Simulation summary

At the r2SCAN + spin-orbit coupling level, monoclinic Ca3SbP [C2/m] shows a r2SCAN gap with the coupling of 1.13 eV.
According to r2SCAN + spin-orbit coupling, monoclinic NaScAs2O7 [C2] has a r2SCAN gap with the coupling of 4.62 eV.
According to r2SCAN + spin-orbit coupling, trigonal BaBiIO6 [P312] has a r2SCAN gap with the coupling of 2.95 eV.
According to r2SCAN + spin-orbit coupling, orthorhombic Na2BaBr4 [Cmcm] has a r2SCAN gap with the coupling of 4.50 eV.
At the r2SCAN + spin-orbit coupling level, orthorhombic C5H6AgN3O2 [Fdd2] shows a r2SCAN gap with the coupling of 1.80 eV.
At the r2SCAN + spin-orbit coupling level, RbMg(NH)(NH2) [Pnma] shows a r2SCAN gap with the coupling of 2.42 eV.
At the r2SCAN + spin-orbit coupling level, cubic Fr2KTlCl6 [Fm-3m] shows a r2SCAN gap with the coupling of 2.92 eV.
According to r2SCAN + spin-orbit coupling, half-Heusler VCoSn has a r2SCAN gap with the coupling of 0.85 eV.
According to r2SCAN + spin-orbit coupling, tetragonal Rb2ZrI4Br2 [I4/mmm] has a r2SCAN gap with the coupling of 1.91 eV.
At the r2SCAN + spin-orbit coupling level, tetragonal Sr2Ca2SbAsO [I4mm] shows a r2SCAN gap with the coupling of 1.17 eV.
At the r2SCAN + spin-orbit coupling level, tetragonal AcTeCl [P4/nmm] shows a r2SCAN gap with the coupling of 1.03 eV.
At the r2SCAN + spin-orbit coupling level, monoclinic NaAlF4 [P2_1/c] shows a r2SCAN gap with the coupling of 7.99 eV.
At the r2SCAN + spin-orbit coupling level, triclinic C6H8ClN3O5 [P-1] shows a r2SCAN gap with the coupling of 3.39 eV.
According to r2SCAN + spin-orbit coupling, hexagonal Rb2Mo3O9(SeO3) [P6_3] has a r2SCAN gap with the coupling of 2.85 eV.
According to r2SCAN + spin-orbit coupling, hexagonal Rb3Se2S [P-62m] has a r2SCAN gap with the coupling of 1.12 eV.
At the r2SCAN + spin-orbit coupling level, tetragonal ZnAu2I4 [I-42m] shows a r2SCAN gap with the coupling of 1.22 eV.
At the r2SCAN + spin-orbit coupling level, triclinic Li7SbO6 [P1] shows a r2SCAN gap with the coupling of 4.54 eV.
At the r2SCAN + spin-orbit coupling level, rhombohedral Ca3Hf3WN8 [R-3m] shows a r2SCAN gap with the coupling of 0.72 eV.
At the r2SCAN + spin-orbit coupling level, Ba2LaGaSe5 [Cmc21] shows a r2SCAN gap with the coupling of 1.20 eV.
At the r2SCAN + spin-orbit coupling level, monoclinic Y2OBr3 [C2/m] shows a r2SCAN gap with the coupling of 1.12 eV.
According to r2SCAN + spin-orbit coupling, K2NaCdCl5 [Cmc21] has a r2SCAN gap with the coupling of 4.28 eV.
According to r2SCAN + spin-orbit coupling, triclinic C26H22O10 [P-1] has a r2SCAN gap with the coupling of 2.78 eV.
According to r2SCAN + spin-orbit coupling, tetragonal KTl2InF6 [I4/m] has a r2SCAN gap with the coupling of 4.24 eV.
At the r2SCAN + spin-orbit coupling level, trigonal Ra2SrSe3 [P-3m1] shows a r2SCAN gap with the coupling of 2.39 eV.
At the r2SCAN + spin-orbit coupling level, triclinic C3H7O2N [P-1] shows a r2SCAN gap with the coupling of 6.39 eV.
At the r2SCAN + spin-orbit coupling level, orthorhombic Sr2InRhO5 [Cmc2_1] shows a r2SCAN gap with the coupling of 1.41 eV.
At the r2SCAN + spin-orbit coupling level, triclinic CsLiN2H4S2O6 [P-1] shows a r2SCAN gap with the coupling of 6.18 eV.
According to r2SCAN + spin-orbit coupling, trigonal Nb3TeBr4Cl3 [P3m1] has a r2SCAN gap with the coupling of 0.92 eV.
At the r2SCAN + spin-orbit coupling level, K3MgIn3Br8 [R-3m] shows a r2SCAN gap with the coupling of 3.18 eV.
According to r2SCAN + spin-orbit coupling, monoclinic KCuMgSe2 [P2/c] has a r2SCAN gap with the coupling of 2.43 eV.
At the r2SCAN + spin-orbit coupling level, BaGe7N10 [Pc] shows a r2SCAN gap with the coupling of 2.89 eV.
According to r2SCAN + spin-orbit coupling, rhombohedral TlSO3Cl [R-3m] has a r2SCAN gap with the coupling of 4.15 eV.